First-principles data

product complex of the gas-phase silylation Ni(Me-amd)2 + Si2H6 → Ni(Me-amd)(SiH3) + SiH3N(C(CH3)(NCH3))(CH3), singlet; Me-amd: N,N'-dimethylacetamidinate / ωB97X-D3(BJ) / entropy change from the isolated reactants at 298 K and 1 bar: -179.1 J/(mol K) / Ni–Si bond length (additional bond between the reactants): 2.69 angstrom / bond order (Mayer) of the additional Ni···Si bonding interaction between the reactants: 0.21 / overall charge on the first reactant's atoms by Hirshfeld (stockholder) partitioning: 0.07 e
CH3CNC(CH)CH2* → CH2C(CH)N* + CH3C* on the Al/Cu-terminated θ-CuAl2(101) surface / harmonic transition-state theory on RPBE//rev-vdW-DF2 (remark: the surface itself rearranges; a lower minimum than the products' lies just after the saddle) / base-10 logarithm of the per-site reverse rate constant in s⁻¹ at 300 °C and unit coverages: -0.6